{"compound": "ScFClI", "space_group": "R3m", "method": "r2SCAN+D3(BJ)", "remark": "without LO-TO splitting", "maximum zone-center phonon frequency (no LO-TO splitting) [cm^-1]": 350}
{"compound": "TiNi₄Cu", "space_group": "F4̄3m, cubic", "system": "on the lattice of ScNi4Cu", "method": "DFT (LDA)", "remark": "doubtful", "near-Fermi-level density of states (DOS, window half-width ≈ 0.2 eV) [states/eV per atom]": 0.640}
{"compound": "Cu3AsS4", "space_group": "Pmn21", "system": "+1% biaxial strain in the (100) plane", "method": "DFT-PBEsol", "remark": "without LO-TO splitting", "maximum zone-center phonon frequency (no LO-TO splitting) [cm^-1]": 338}
{"compound": "AuBiS₂", "space_group": "R3̄m, rhombohedral", "system": "-1.5% biaxial strain in the (0001) plane", "method": "DFT-r2SCAN", "calculated Eg (direct) [eV]": 1.907}
{"compound": "HfZrSn2Se4Te4", "space_group": "C2/m", "method": "HSE06+D3(BJ)", "near-Fermi-level density of states (DOS, window half-width ≈ 0.4 eV) [states/eV per atom]": 0.126, "E_mix (ref. HfSnSe₂Te₂ and ZrSnSe₂Te₂, both P3̄m1) [meV per atom]": 0.243}
{"compound": "V2SSe2Te", "space_group": "P3m1", "method": "rVV10", "softest optical mode frequency at q = 0 (negative if unstable) [cm^-1]": 23.17}
{"compound": "Nb₃Ti₃Ge₂Si", "space_group": "P6̄2m, hexagonal", "method": "DFT-PBEsol", "bulk elastic modulus [GPa]": 176}
{"compound": "B20 nickel monosilicide", "space_group": "P2₁3, cubic", "system": "-1.2% uniaxial strain along [001]", "method": "PET-MAD-S 1.6 (machine-learned potential)", "E_strained − E_unstrained [meV per atom]": 0.197, "longitudinal stress in uniaxial tension (+) or compression (−) [GPa]": -0.045}
{"compound": "B19 VPt", "space_group": "Pmma", "system": "-1.6% uniaxial strain along [010]", "method": "DFT-r2SCAN", "softest optical mode frequency at q = 0 (negative if unstable) [cm^-1]": 85.89}
{"compound": "CaSc2HfO6", "space_group": "R-3", "method": "DFT-HSE06", "calculated E_gap [eV]": 6.26}
{"compound": "VCuPd₂", "space_group": "I4̄m2, tetragonal", "method": "DFT-r2SCAN", "softest optical mode frequency at q = 0 (negative if unstable) [cm^-1]": 160.2}
{"compound": "zinc blende magnesium selenide", "method": "PBEsol+D3(BJ)", "atomic volume [Å³/atom]": 25.3}
{"compound": "HfRuI6", "space_group": "P-31m", "system": "-1.5% biaxial strain in the (0001) plane", "method": "HISS", "calculated Eg (direct) [eV]": 3.265}
{"compound": "B19 TiPd", "space_group": "Pmma", "system": "+2.4% biaxial strain in the (100) plane, other dimensions held", "method": "DFT-r2SCAN", "near-Fermi-level density of states (DOS, window half-width ≈ 0.2 eV) [states/eV per atom]": 1.072, "average electron speed at the Fermi level [10⁵ m/s]": 3.048, "E_strained − E_unstrained [meV per atom]": 18.13, "direction-averaged in-plane stress σip (positive for tension) [GPa]": 7.497}
{"compound": "antiperovskite tetracobalt nitride", "method": "rVV10", "atomic volume [Å³/atom]": 10.5}
{"compound": "Sr2ScWS3O3", "space_group": "Cm", "method": "WC", "ΔEf [eV per atom]": -2.32}